First-principles data

Crystal	Symmetry	Case	Method	Remark	Result	experimental value
Cs2PSe5	P-1	(001) surface, ending in Se over Cs	r²SCAN+rVV10	-	specific surface energy 0.3 J/m²	-
melilite-type Ba2MgGe2O7	-	La on the Ba site	DD-RSH-CAM	-	(+/-) level relative to the valence band maximum 6.59 eV; (+/-) level's depth below the conduction band minimum 1.13 eV	-
CrMnAl	I4mm, No. 107	(001) face, terminated by Cr over Mn and, on the other side, terminated by Al over Mn	r2SCAN meta-GGA	-	surface energy averaged over both terminations 1.78 J/m²; mean direction-averaged surface stress (tensile positive) 2.5 N/m	-
Gd2US5	Pnma, No. 62	(001) face, terminated by S over S and 2 S	r2SCAN meta-GGA	-	specific surface energy 0.5 J/m²	-
Ni2TiGe	Fm-3m, No. 225	neutral Ni vacancy, Ni-rich limit	r2SCAN meta-GGA	-	defect formation energy 0.1 eV	-
Ba6Te2Se3S	C2/m, No. 12	(11-2) face, terminated by Ba6Te2Se3S over Ba6Te2Se3S, from the bulk band edges	r²SCAN+rVV10	-	ionization energy 4.5 eV	-
trirutile-type NiSb2O6	-	(100) face, terminated by 3 O over NiSb2, from the bulk band edges	HSE06 hybrid DFT	-	conduction band minimum below the vacuum level 6.5 eV	-
SrCaMgSbAs	Cmc21	Mg vacancy, in the growth that favours it most	r²SCAN+rVV10 with HSE06 band edges	-	formation energy with the Fermi level at midgap 1.59 eV	-
MgAl2S4	R-3m	N on S's site, site 6c at 0 0 0.12	r²SCAN+rVV10 with HSE06 band edges	further charges may be stable	N_unpaired (q = 0) 1; N_unpaired (q = -1) 0.00	-
21R-SiC	R3m, No. 160	(10-11) face, terminated by C over Si, C, Si and C, from the bulk band edges	HSE06 hybrid DFT	-	conduction band minimum below the vacuum level 3.5 eV	SiC (4H, P63mc): electron affinity = 3.7 eV (approximate)
(Gd0.25Bi0.75)2Sn2O7	Fd-3m, No. 227	random-alloy phase	r2SCAN meta-GGA	The cell didn't keep the structure that is given, since the atoms of one kind of site moved 0.29 Å together, so its values are those of a distorted form	cell volume per atom 14 A^3/atom	-
AgMg2InSe4	Cm, No. 8	Li on the Mg site, lattice site 2a (0.23 0 0.58), growth environment most favourable for its incorporation	r²SCAN+rVV10 with HSE06 band edges	-	E_f(q = +1, E_F = E_VBM) 1.14 eV; E_f(q = 0, E_F = E_VBM) 0.69 eV; E_f(q = -1, E_F = E_VBM) 0.83 eV	-
Ca4PdO6	R-3c, No. 167	(01-12) face, terminated by a half-occupied layer of Ca over O, from the bulk band edges	r2SCAN meta-GGA	-	conduction band minimum below the vacuum level 0.6 eV	-
Hg3ZrS2Cl6	P2_1/c, No. 14	(11-1) face, terminated by Hg over Cl	r²SCAN+rVV10	-	perpendicular relaxation of the outermost mercury atoms away from the slab's central plane -1.41 Å	-
La4Co2Sn5	C2/m	(20-1) surface, ending in half a plane of Sn over La	r2SCAN meta-GGA	-	vacuum work function 2.6 eV	-
Ca2MgWO6	P21/c	(10-1) surface, ending in O over O, from the bulk band edges	HSE06 hybrid DFT	-	conduction band minimum below the vacuum level 3.2 eV	-